Computed values

Crystal  Symmetry  System  Theory  Remark  Result
LaY₅Sb₆  #12  -  LDA  -  D(E) averaged from about 0.4 eV below to about 0.4 eV above EF 0.169 states/eV per atom
Ba₂GaSnAs  #11  -  r²SCAN  -  shortest interatomic distance 2.386 Å
Hf₃ZrC₂N₂  #160  (11-20) surface, 6.5 Å thick film  r²SCAN  -  D(E) averaged from about 0.2 eV below to about 0.2 eV above EF 0.488 states/eV per atom
Ba₂Ag₂S₂Se  #12  -  GGA-PBEsol  -  compression modulus 45 GPa
La₂NiSn₄  #38  (010) surface, 6.8 Å thick film  HSE06  -  E_vac − EF 3.80 eV
LaNiSi2  -  (11-20) film, about 8 Å thick (on the ordered crystal's own axes)  HISS  -  calculated band gap 0.00 eV
ThRh₂B₂C  #139  (100) surface, 3.8 Å thick film  MS-B86bl  -  E_vac − EF 3.99 eV
La₄Pt₃Au  #221  -  GGA-PBEsol  -  lattice parameter a 5.971 Å
Ca2Ni4InSb3  P-4m2  neutral Sb-on-Ni antisite (site 2 of 3), 30-atom cell, from the pure elements  LDA  doubtful: it includes the strain energy of another functional's geometry  energy of formation 1.42 eV
Cs2TaVCl12  P2/m  -  GGA-PBEsol  -  average volume per atom 30.6 Å³ per atom
Pt₃Te₈  #148  -  r²SCAN  -  lattice parameter a 9.473 Å; c-axis lattice parameter 11.08 Å
HfSnPtS₂Se₄  #8  -  rev-vdW-DF2  doubtful  CBM effective mass 0.56 m_0